Computed values

Within HSE06 hybrid DFT, GeI₂Lu₂ (space group R3̄m, rhombohedral) is found to have a theoretical least direct gap of 1.11 eV. iridium(III) sulfide (space group Pbcn, orthorhombic) was studied in r2SCAN meta-GGA, where its theoretical least direct gap equals 1.14 eV. Within HSE06 hybrid DFT, LiHF2 (space group R-3m) is found to have a theoretical least direct gap of 10.44 eV. NaSeTl (space group F4̄3m, cubic) was studied in HSE06 hybrid DFT, where its theoretical least direct gap equals 1.47 eV. Cs2SiTe3 (space group C2/m) was studied in HSE06 hybrid DFT, where its theoretical least direct gap equals 1.98 eV. Ga₂Se₆TlV (space group P1, triclinic) was studied in HSE06 hybrid DFT, where its theoretical least direct gap equals 1.65 eV. Within HSE06 hybrid DFT, Br₅In₄Rb (space group P4/mmm, tetragonal) is found to have a theoretical least direct gap of 2.02 eV. PbZnTe2 (space group R3m) was studied in HSE06 hybrid DFT, where its theoretical least direct gap equals 1.51 eV.